With r2SCAN with hybrid band edges, we obtain for a film of Ga₀.₆Y₀.₄O₁.₂₉N₀.₁₄ on 4H-SiC (remark: a learned potential made the glass; this method failed a lab check: barrier for electrons) a conduction band offset (Ga₀.₆Y₀.₄O₁.₂₉N₀.₁₄ minus 4H-SiC) of -0.138 eV.
Calculations on rhombohedral Sb (0001)/cubic LaN (100) with r2SCAN+rVV10 with HSE06 band edges (remark: this method failed a lab check: a barrier's change between two metals on one substrate) yield an n-type barrier height of -0.22 eV and a p-type barrier height of 0.87 eV.